Computed values

- monoclinic zirconium dioxide (space group P21/c, #14), defect pair of substitutional Si on the Zr site and an O monovacancy, ground-state structure at each charge state q: hybrid DFT (HSE06) (remark: the supercell may bias an open shell's anisotropy; not checked against measurements) lowest principal value of the force dipole tensor at defect charge q = -1, Fermi level at the top of the valence band (positive when it dilates the crystal) -1.9 eV, intermediate principal value of the elastic dipole tensor (positive = expansive) for charge state -1, Fermi level at the VBM 1.4 eV, maximum eigenvalue of the elastic dipole tensor Pij for q = -1 and EF = E_VBM (positive = expansive) 8.0 eV
- 4H-silicon carbide (space group P63mc, #186), substitutional Rh on the Si site, ground-state structure at each charge state q: DFT (r2SCAN) (remark: not checked against measurements) lowest principal value of the force dipole tensor at defect charge q = 0 (positive when it dilates the crystal) 4.8 eV, middle principal value of the elastic dipole tensor Pij at q = 0 (positive = expands the crystal) 4.8 eV, P1 in the 0 charge state (elastic dipole principal values ordered P1 ≥ P2 ≥ P3, positive for dilatation of the crystal) 12.8 eV
- hexagonal gallium nitride, defect pair of substitutional Be on the Ga site and a Ga monovacancy, in the most stable geometry along its diffusion pathway: DFT-PBEsol (remark: the pair may not be bound; a rival form or path lies close; not checked against measurements) lowest principal value of the force dipole tensor at defect charge q = -4, Fermi level at the top of the valence band (positive when it dilates the crystal) -5.5 eV, intermediate principal value of the elastic dipole tensor (positive = expansive) for charge state -4, Fermi level at the VBM -5.0 eV, maximum eigenvalue of the elastic dipole tensor Pij for q = -4 and EF = E_VBM (positive = expansive) 4.3 eV
- wurtzite aluminum nitride, substitutional Hf on the Al site, ground-state structure at each charge state q: DFT (r2SCAN) (remark: not checked against measurements) lowest principal value of the force dipole tensor at defect charge q = +1, Fermi level at the top of the valence band (positive when it dilates the crystal) 8.9 eV, intermediate principal value of the elastic dipole tensor (positive = expansive) for charge state +1, Fermi level at the VBM 8.9 eV, maximum eigenvalue of the elastic dipole tensor Pij for q = +1 and EF = E_VBM (positive = expansive) 13.0 eV